First-principles data

| Crystal | Case | Theory | Φ (with adsorbate) [eV] |
|---|---|---|---|
| pristine Ru(0001) | intact adsorbed CF2, at a coverage of 0.99/nm² | r2SCAN on r2SCAN+rVV10 geometries | 5.29 |